When S on C's site at the antiphase boundary on (110) in SiC (space group F-43m) (after sliding sideways from the ideal structure, charge 0) is calculated with PBEsol on r²SCAN geometries (remark: not checked against measurements; the reference site may not be converged; the charge may not stay on the guest), the segregation energy (on the site nearest the fault plane, negative if bound) is -0.252 eV.
When Li substituting for Ru at the I1 intrinsic stacking fault on (0001) in Ru (ruthenium) (space group No. 194) is calculated with PBEsol on r²SCAN geometries (remark: not checked against measurements; the reference site may not be converged), the segregation energy (on the site nearest the fault plane, negative if bound) is -0.204 eV and the segregation energy (on the lowest site near the fault, negative if bound) is -0.202 eV.
When Ge in place of one Ir atom 0.6 Å below the Si-terminated IrSi(011) surface (axes b < a < c, Ge relaxes off the site) is calculated with RPBE on rescaled rev-vdW-DF2 geometries (remark: the same calculation in rev-vdW-DF2 missed its lab check on pure metals; metastable, as the impurity lies lower away from the site; reference state: a whole plane shifted sideways, so it may depend on the slab's size), the segregation energy (from the like site 3.5 Å deep, negative if this site is favored) is -1.13 eV.
We ran PBEsol on r²SCAN geometries on silver on a platinum site at a coherent twin boundary (CTB) on (111) in Pt (platinum) (space group No. 225) (remark: not checked against measurements) and found that its segregation energy (on the site nearest the fault plane, negative if bound) is -0.019 eV and its segregation energy (on the lowest site near the fault, negative if bound) is -0.038 eV.